Crystal  Symmetry  Case  Theory  Remark  Result
CdC₄N₂H₄Cl₂  C2/m  Cd vacancy defect (VCd), μi fixed by the host's decomposition phases  r2SCAN+rVV10 with HSE06 band edges  further charges may be stable  formation energy with Fermi level at valence band top (charge +2) 4.06 eV; formation energy with Fermi level at valence band top (charge +1) 4.43 eV; formation energy with Fermi level at valence band top (charge 0) 5.49 eV; formation energy with Fermi level at valence band top (charge -1) 6.80 eV; formation energy with Fermi level at valence band top (charge -2) 8.61 eV
BaMo₄O₈(PO₄)₂  I4̄2m  O vacancy defect (VO), 8i site at (0.13, 0.13, 0.59), under the growth conditions most favorable for the defect  r2SCAN with HSE06 band edges  -  formation energy with Fermi level at valence band top (charge +2) 0.78 eV; formation energy with Fermi level at valence band top (charge +1) 1.12 eV; formation energy with Fermi level at valence band top (charge 0) 2.29 eV; formation energy with Fermi level at valence band top (charge -1) 5.11 eV
Ca₂ZnN₂  I4/mmm  N vacancy defect (VN), in the growth regime where the defect forms most readily  r2SCAN with HSE06 band edges  further charges may be stable  formation energy with Fermi level at valence band top (charge +1) -0.85 eV; formation energy with Fermi level at valence band top (charge 0) 0.71 eV
β-yttrium borohydride  -  substitutional Be impurity at the B site (BeB), μi fixed by the host's decomposition phases  r2SCAN with HSE06 band edges  -  formation energy with Fermi level at valence band top (charge +1) -1.74 eV; formation energy with Fermi level at valence band top (charge 0) 2.90 eV; formation energy with Fermi level at valence band top (charge -1) 6.06 eV
AgCuZnSnSe₄  I4̄  H interstitial (Hᵢ), in the growth regime where the defect forms most readily  r2SCAN+rVV10 with HSE06 band edges  -  formation energy with Fermi level at valence band top (charge +1) 0.98 eV; formation energy with Fermi level at valence band top (charge 0) 1.76 eV; formation energy with Fermi level at valence band top (charge -1) 2.55 eV
InSe₃  P1  substitutional Sb impurity at the Se site (SbSe), Wyckoff site 1a, (x, y, z) = (0.98, 0.73, 0.35), atomic chemical potentials minimizing the defect formation energy  r2SCAN+rVV10 with HSE06 band edges  further charges may be stable  formation energy with Fermi level at valence band top (charge +1) 0.19 eV; formation energy with Fermi level at valence band top (charge -1) 1.48 eV
Al₂Si₂O₇  C2/c  H interstitial (Hᵢ), in the growth regime where the defect forms most readily  r2SCAN with HSE06 band edges  -  formation energy with Fermi level at valence band top (charge +1) -2.25 eV; formation energy with Fermi level at valence band top (charge 0) 3.42 eV; formation energy with Fermi level at valence band top (charge -1) 7.72 eV
B2CS  I-42d  P on C's site, in the growth that favours it most  r2SCAN with HSE06 band edges  -  formation energy with Fermi level at valence band top (charge +1) 0.52 eV; formation energy with Fermi level at valence band top (charge 0) 2.67 eV
germanium diselenide (GeSe₂)  Fdd2  Ge vacancy defect (VGe), Wyckoff site 8a, (x, y, z) = (0, 0, 0), atomic chemical potentials minimizing the defect formation energy  r2SCAN+rVV10 with HSE06 band edges  further charges may be stable; From another starting structure this defect rearranged the whole cell, so a lower form exists, its energies are upper limits, and its levels may be wrong  formation energy with Fermi level at valence band top (charge +2) 0.37 eV; formation energy with Fermi level at valence band top (charge +1) 0.85 eV; formation energy with Fermi level at valence band top (charge 0) 1.37 eV; formation energy with Fermi level at valence band top (charge -1) 3.50 eV; formation energy with Fermi level at valence band top (charge -2) 5.33 eV; formation energy with Fermi level at valence band top (charge -3) 8.28 eV
SrAs  P6̄2m  substitutional S impurity at the As site (SAs), Wyck. 4h, x/a = 1/3, y/b = 2/3, z/c = 0.21, growth limit with the lowest defect E_f  r2SCAN+rVV10 with HSE06 band edges  further charges may be stable  formation energy with Fermi level at valence band top (charge +1) 1.28 eV; formation energy with Fermi level at valence band top (charge 0) 0.99 eV; formation energy with Fermi level at valence band top (charge -1) 1.20 eV
diopside (calcium magnesium metasilicate)  C2/c  Mg antisite on the Ca site (MgCa), in the growth regime where the defect forms most readily  r2SCAN with HSE06 band edges  -  formation energy with Fermi level at valence band top (charge 0) 0.31 eV; formation energy with Fermi level at valence band top (charge -1) 7.82 eV
melilite-type Sr₂MgGe₂O₇  -  substitutional Al impurity at the Mg site (AlMg), in the growth regime where the defect forms most readily  r2SCAN with HSE06 band edges  -  formation energy with Fermi level at valence band top (charge +1) -3.99 eV; formation energy with Fermi level at valence band top (charge -1) 5.94 eV